First-principles data

## La₃NOS₂ (space group C2/m)
hybrid DFT (HSE06) results
smallest interatomic separation: 2.254 Å

## Ag-In compound AgIn₅ (space group Cmmm), (010) surface plane, 19.6 Å film
DFT-PBEsol results
calculated bandgap: 0.00 eV

## nickel selenide Ni₂Se₃ (space group R-3c), (0001) surface plane, 7.8 Å film
hybrid DFT (HSE06) results
electronic density of states near the Fermi level (within about 0.4 eV): 0.494 states/eV per atom

## ordered ZrS₀.₅Se₀.₅Te (space group Pm), 2D slab, 2 layers
HSE06+D3(BJ) results
ionisation energy: 5.09 eV

## K2MnF5 (space group P4/mmm)
optB88-vdW+U+SOC results
remark: not the ground state
magnetization M: 0.50 μB/atom

## ytterbium gold silicide YbAu₂Si₂, (100)-oriented slab, about 11 Å thick
DFT (r2SCAN) results
electronic density of states near the Fermi level (within about 0.2 eV): 0.375 states/eV per atom

## lithium fluorosulfonate (LiSO₃F) (space group C2/m)
DFT (LDA) results
remark: doubtful: it includes the strain energy of another functional's geometry
ΔE_f: -2.11 eV/atom

## Mn4Ru8SbAs3 (space group Pm-3m)
DFT-PBEsol results
magnetization M: 1.00 μB/atom